Simulation summary

When a neutral silver-site vacancy (site 1 of 4) in Ag₂Al intermetallic (space group Cm) (36-atom cell) is calculated with GGA-PBEsol, the DOS within ~0.4 eV of E_F is 0.281 states/eV per atom.